Simulation summary

Calculations on orthorhombic CrO<sub>12</sub>Te<sub>3</sub> (Pmm2) with PET-MAD-S 1.6 (machine-learned potential) yield a highest Gamma-point phonon wavenumber of the calculated cell of 1034 cm-1.